Relaxed structures from a DFT study of these cases:
- bulk polar (Pca21) HfO2; stress-free
- bulk hcp Ru; stress-free
- a shorted capacitor of polar (Pca21) HfO2 (111) between Ru(0001) electrodes; 6 cation planes thick, hcp Ru strained to fit the film, abrupt single-domain model

They can include metastable forms, forms that only their symmetry keeps from distorting, and reference structures, such as a clean host or a free molecule. Many lattices were held, and may come from another functional. Learned potentials proposed many of the starting structures, and made any amorphous part.

A periodic stack of film and electrode (24 Hf, 47 O and 42 Ru atoms), relaxed in r2SCAN+rVV10 with its third lattice vector free:
113
Lattice="-3.4706 6.1986 0 -7.2375 0 0 1.0805 -1.2608 30.7906" pbc="T T T"
Hf -8.894 3.189 0.138
O -3.49 1.95 0.483
O -6.883 2.913 0.935
O -8.986 5.36 0.934
O -0.649 0.389 1.68
O -4.556 3.719 1.884
O -3.314 -0.041 2.071
O -1.832 3.182 2.244
Hf -3.533 2.022 2.723
O -5.456 1.139 2.816
Hf -7.248 2.063 2.826
Hf -8.592 5.22 2.984
Hf -5.116 5.295 3.059
O -6.874 4.01 3.514
O -1.7 1.209 3.791
O -3.18 5.055 3.833
O -4.106 2.569 4.585
O -7.998 5.829 4.889
O -5.293 5.317 5.182
O -8.901 3.284 5.597
Hf -6.964 4.109 5.708
Hf -3.483 4.22 5.772
Hf -1.385 1.194 5.87
Hf -5.138 1.26 5.954
O -6.886 0.065 6.321
O -5.206 3.327 6.694
O -3.202 1.056 6.775
O -7.563 4.666 7.559
O -8.028 1.772 7.817
O -3.029 4.249 7.9
O -5.319 1.247 8.095
O -5.165 5.427 8.509
Hf -6.996 0.075 8.608
Hf -3.504 0.145 8.707
Hf -4.862 3.318 8.787
Hf -8.601 3.391 8.91
O -3.145 2.144 9.312
O -6.655 3.143 9.716
O -8.695 5.465 9.653
O -0.349 0.593 10.469
O -4.228 3.934 10.685
O -3.033 0.119 10.847
O -8.772 3.373 11.046
O -5.165 1.322 11.476
Hf -3.227 2.178 11.504
Hf -6.977 2.239 11.639
Hf -8.311 5.41 11.741
Hf -4.826 5.48 11.87
O -6.565 4.232 12.286
O -1.489 1.373 12.582
O -2.882 5.336 12.669
O -3.905 2.85 13.255
O -4.15 -0.161 13.641
O -6.562 2.212 13.766
O -4.994 5.524 14.055
O -8.596 3.537 14.311
Hf -6.703 4.287 14.494
Hf -3.219 4.31 14.581
Hf -1.051 1.338 14.658
Hf -4.86 1.399 14.687
O -6.504 0.147 15.225
O -2.937 1.673 15.33
O -4.99 3.415 15.386
Ru -5.888 0.412 17.296
Ru -1.159 -0.4 17.431
Ru -3.11 1.375 17.362
Ru -7.818 2.306 17.403
Ru -5.215 3.204 17.407
Ru -7.262 4.902 17.379
Ru -2.552 4.044 17.456
Ru -2.713 -0.123 19.438
Ru -7.329 0.785 19.434
Ru -4.74 1.647 19.388
Ru -2.113 2.532 19.462
Ru -6.767 3.449 19.464
Ru -4.137 4.313 19.463
Ru -8.772 5.208 19.46
Ru -1.158 -0.399 21.548
Ru -5.783 0.495 21.542
Ru -3.196 1.366 21.536
Ru -5.205 3.129 21.546
Ru -7.811 2.259 21.552
Ru -2.599 4.021 21.556
Ru -7.234 4.912 21.564
Ru -2.688 -0.117 23.676
Ru -7.343 0.769 23.692
Ru -4.73 1.648 23.68
Ru -2.12 2.546 23.703
Ru -6.758 3.409 23.702
Ru -4.142 4.309 23.705
Ru -8.789 5.187 23.696
Ru -1.163 -0.415 25.835
Ru -5.795 0.484 25.78
Ru -3.182 1.366 25.778
Ru -7.836 2.229 25.83
Ru -5.182 3.124 25.81
Ru -7.214 4.915 25.781
Ru -2.603 4.025 25.858
Ru -5.212 -0.918 27.827
Ru -2.69 -0.144 27.812
Ru -0.087 0.708 27.848
Ru -4.698 1.651 27.786
Ru -6.729 3.398 27.786
Ru -2.17 2.528 27.899
Ru -4.215 4.28 27.924
O -6.736 3.178 29.756
O 0.013 0.324 29.898
O -4.509 -0.209 29.973
O -2.204 2.87 30.024
O -4.375 4.014 30.36
Hf -2.43 4.872 30.626
Hf -4.062 1.884 30.663
Hf -6.231 4.89 30.731
